First-principles data

Formula & Symmetry & System & Theory & Remark & ²⁷Al Fermi contact coupling A$_{iso}$ [MHz] & Axial hyperfine coupling constant b of ²⁷Al with A∥ = a + 2b [MHz] \\
\hline
w-AlN & - & germanium substituting for nitrogen, charge +2, spin 3/2, about C3v symmetry, nucleus: Al with 4 N at 1.86 to 1.90 Å, 4.9 Å from the atom with the most spin, mean of 6 alike & PBEsol on HSE06 geometries & the isotropic part lacks core polarization & 3.20 & 0.65 \\
α-Al$_2$O$_3$ & R$\bar{3}$c, No. 167 & iron interstitial, charge -1, spin 1/2, about C1 symmetry, nucleus: Al with 4 O at 1.78 to 2.20 Å and 1 Fe at 2.14 Å, 2.14 Å from the atom with the most spin & r²SCAN on HSE06 geometries & this charge is never the stable one; the isotropic part lacks core polarization & -239 & -5.50 \\